{"formula": "Ta8AlGaGe2", "sg": "P422", "xc": "DFT (PBEsol)", "bulk modulus B [GPa]": 207}
{"formula": "TiRhZn", "sg": "C2/c", "xc": "DFT (PBEsol)", "remark": "without LO-TO splitting", "highest-frequency Γ mode without LO–TO splitting [1/cm]": 286}
{"formula": "MgScInZn", "sg": "Pmmm, #47", "xc": "PET-OMat-S (machine-learned potential)", "E_f [eV/atom]": -0.30}
{"formula": "Ti4TaCu3", "sg": "P4/mmm, #123", "xc": "HSE06 hybrid DFT", "remark": "doubtful: it relaxed to a cell whose proportions differ from the given one's by over 8%; without LO-TO splitting", "highest-frequency Γ mode without LO–TO splitting [1/cm]": 257}
{"formula": "Nb4Co3Ir", "sg": "I4/mmm", "case": "-1.5% uniaxial strain along [110]", "xc": "DFT-LDA", "DOS within ~0.2 eV of E_F [states/eV per atom]": 0.920, "E_strained − E_unstrained [meV atom⁻¹]": 0.832, "σ_uniaxial (tensile > 0) [GPa]": -1.183}
{"formula": "MgZr3C", "sg": "Pm-3m", "xc": "WC", "DOS within ~0.2 eV of E_F [states/eV per atom]": 0.553}
{"formula": "TaAsP", "sg": "P-1", "xc": "PET-MAD-S 1.6 (machine-learned potential)", "V/N [Å³/atom]": 17.0}
{"formula": "MgCu2SnSe3Te", "sg": "Cm, #8", "xc": "r2SCAN meta-GGA", "a-axis length [Å]": 8.369, "lattice constant b [Å]": 8.343, "lattice parameter c [Å]": 7.148, "mass per unit volume [g/cm^3]": 5.183, "average nearest-neighbor distance [Å]": 2.485, "lattice parameter β (conventional cell) [degrees]": 125.4}